First-principles data

A thin (010)-oriented layer of Ir2MnTe6 (iridium manganese telluride) (~8 Å thick, indexed on the ordered crystal's axes) was studied in HSE06, where its DOS within ~0.2 eV of E_F equals 0.363 states/eV per atom, its near-E_F spin polarization equals 6.42 % and its maximum atom-resolved spin moment equals 4.057 μ_B.

Within LDA, Ge1 O4 Sn2 Zn1 [#6] is found to have a mean atomic volume of 16.0 A^3/atom.

Within r²SCAN, the V-Co compound V5Co [#65] is found to have a calculated energy gap of 0.00 eV.

BaO2F [R3m] was studied in r²SCAN, where its length of lattice vector a equals 4.768 angstrom and its unit-cell edge length c equals 9.457 angstrom.

A Zn atom occupying a Ni lattice site (ZnNi) (site 1 of 3) in Fe-Pt-Ni compound Fe4PtNi3 [#123] (1 in every 12 substituted) was studied in r²SCAN, where its length of lattice vector a equals 3.625 angstrom, its unit-cell edge length c equals 7.289 angstrom, its average bond length at the dopant site (12 nearest neighbors) equals 2.563 angstrom and its change in average atomic volume equals 0.764 %.

The (11-20) face of Ti-Nb-Ru compound TiNb2Ru3 [#164] (6.6 Å thick film) was studied in HSE12 (remark: doubtful: it includes the strain energy of another functional's geometry), where its surface energy γ equals 2.33 J/m².

Within HSE06, the (100) face of Sr-Ca-Ga compound SrCa2Ga2 [#139] (7.3 Å thick film) (remark: doubtful: it includes the strain energy of another functional's geometry) is found to have a surface energy γ of 0.55 J/m².

Within BEEF-vdW, the (110) face of In-Sn compound InSn [#141] (5.1 Å thick film) is found to have a DOS within ~0.2 eV of E_F of 0.535 states/eV per atom.